First-principles data

- CdGa2S4 (cadmium thiogallate) (space group P-42m): DFT (r2SCAN) E_form -0.85 eV atom⁻¹
- In8NP7 (space group P-4m2): DFT (r2SCAN) E_form -0.29 eV atom⁻¹
- B2CS (space group I-42d): DFT-LDA E_form -0.29 eV atom⁻¹
- LuIrCoIn (space group F-43m): DFT (PBEsol) E_form -0.36 eV atom⁻¹
- SrNi2Si2N (space group I4/mmm): MACE-MPA-0 (machine-learned potential) E_form -0.77 eV atom⁻¹
- In2B2P3Sb (space group R3m): r2SCAN+SOC E_form 0.05 eV atom⁻¹
- Hf6NiSb2 (space group P-62m): DFT (PBEsol) E_form -0.54 eV atom⁻¹
- HgSnAs2 (space group I-42d): hybrid DFT (HSE06) (remark: doubtful: it includes the strain energy of another functional's geometry) E_form -0.08 eV atom⁻¹
- RbPtO6I (space group P312): DFT (r2SCAN) E_form -0.80 eV atom⁻¹
- BaRu (space group P63/mmc): DFT (PBEsol) E_form 0.47 eV atom⁻¹
- Zr2Nb2CN3 (space group Cmmm): MS-B86bl E_form -1.13 eV atom⁻¹
- KNaYScS4 (space group P2/m): DFT (r2SCAN) E_form -2.08 eV atom⁻¹